Calculated properties

Within PBEsol+DMFT, InTi₂N MAX phase is found to have a largest lasting moment of a d shell in the paramagnet of 0.120 μB, a largest instantaneous moment of a d shell of 1.562 μB and a mass enhancement of the quasiparticles of 1.210.
Zn₄Li₃Mn (P4/mmm, no. 123) (using the MnAg₃Zn₄ cell parameters) was studied in PBEsol+DMFT, where its largest lasting moment of a d shell in the paramagnet equals 2.860 μB and its largest instantaneous moment of a d shell equals 3.143 μB.